With RPBE, we obtain for Ag replacing Ti at the (113) twin boundary of C54-type TiSi2 (solute loading 1.4 atoms nm⁻², a the shortest axis, c the longest) (remark: not checked against measurements) a segregation energy from the same sort of site in bulk TiSi2 (negative if bound) (most stable site) of -1.44 eV.